Calculated properties

CuSc4Zn [P4/mmm] | r²SCAN | imaginary part of the interband dielectric function at 3 eV: 8.9 | imaginary part of the interband dielectric function at 5 eV: 5.4
NiAu5Zn6 [Immm] | r²SCAN | imaginary part of the interband dielectric function at 0.5 eV: 69 | imaginary part of the interband dielectric function at 0.75 eV: 28 | imaginary part of the interband dielectric function at 1 eV: 13 | imaginary part of the interband dielectric function at 1.25 eV: 8.6 | imaginary part of the interband dielectric function at 1.5 eV: 8.1 | imaginary part of the interband dielectric function at 2 eV: 9.9
CoNiScTi [F-43m] | r²SCAN | imaginary part of the interband dielectric function at 3 eV: 16 | imaginary part of the interband dielectric function at 5 eV: 10
BiP2Sr4 [I-42d] | r2SCAN+rVV10 | imaginary part of the interband dielectric function at 3 eV: 10 | imaginary part of the interband dielectric function at 5 eV: 9.3
YNb2Fe2 [I4/mmm] | r²SCAN | imaginary part of the interband dielectric function at 0.5 eV: 48 | imaginary part of the interband dielectric function at 0.75 eV: 44 | imaginary part of the interband dielectric function at 1 eV: 36 | imaginary part of the interband dielectric function at 1.25 eV: 32 | imaginary part of the interband dielectric function at 1.5 eV: 29 | imaginary part of the interband dielectric function at 2 eV: 25
Nb2Ru [P-3m1] | r²SCAN | imaginary part of the interband dielectric function at 0.5 eV: 40 | imaginary part of the interband dielectric function at 0.75 eV: 51 | imaginary part of the interband dielectric function at 1 eV: 50 | imaginary part of the interband dielectric function at 1.25 eV: 52 | imaginary part of the interband dielectric function at 1.5 eV: 58 | imaginary part of the interband dielectric function at 2 eV: 43
GeNTi2 [R-3m] | r²SCAN | imaginary part of the interband dielectric function at 3 eV: 11 | imaginary part of the interband dielectric function at 5 eV: 8.2
GaRhTa [P-62m] | r²SCAN | imaginary part of the interband dielectric function at 0.5 eV: 22 | imaginary part of the interband dielectric function at 0.75 eV: 30 | imaginary part of the interband dielectric function at 1 eV: 22 | imaginary part of the interband dielectric function at 1.25 eV: 24 | imaginary part of the interband dielectric function at 1.5 eV: 27 | imaginary part of the interband dielectric function at 2 eV: 29
Ag2Au5Zn5 [C2/m] | r²SCAN | imaginary part of the interband dielectric function at 3 eV: 6.4 | imaginary part of the interband dielectric function at 5 eV: 4.1
SSi2Ti6 [P-62m] | r²SCAN | imaginary part of the interband dielectric function at 3 eV: 16 | imaginary part of the interband dielectric function at 5 eV: 7.4
Sc6PdGe2 [P-62m] | r²SCAN | imaginary part of the interband dielectric function at 3 eV: 11 | imaginary part of the interband dielectric function at 5 eV: 8.2
Ge5Ru3Y2 [Ibam] | r²SCAN | imaginary part of the interband dielectric function at 0.5 eV: 29 | imaginary part of the interband dielectric function at 0.75 eV: 32 | imaginary part of the interband dielectric function at 1 eV: 26 | imaginary part of the interband dielectric function at 1.25 eV: 19 | imaginary part of the interband dielectric function at 1.5 eV: 18 | imaginary part of the interband dielectric function at 2 eV: 15
AgNSc3 [I4/mcm] | r²SCAN | imaginary part of the interband dielectric function at 3 eV: 9.7 | imaginary part of the interband dielectric function at 5 eV: 7.2
CaMg2Au6 [Immm] | r²SCAN | imaginary part of the interband dielectric function at 0.5 eV: 69 | imaginary part of the interband dielectric function at 0.75 eV: 35 | imaginary part of the interband dielectric function at 1 eV: 27 | imaginary part of the interband dielectric function at 1.25 eV: 25 | imaginary part of the interband dielectric function at 1.5 eV: 20 | imaginary part of the interband dielectric function at 2 eV: 14
PdRh3Te8 [C2/m] | r2SCAN+rVV10 | imaginary part of the interband dielectric function at 0.5 eV: 32 | imaginary part of the interband dielectric function at 0.75 eV: 32 | imaginary part of the interband dielectric function at 1 eV: 28 | imaginary part of the interband dielectric function at 1.25 eV: 24 | imaginary part of the interband dielectric function at 1.5 eV: 26 | imaginary part of the interband dielectric function at 2 eV: 22
C2Nb4SSn [P-6m2] | r²SCAN | imaginary part of the interband dielectric function at 3 eV: 11 | imaginary part of the interband dielectric function at 5 eV: 11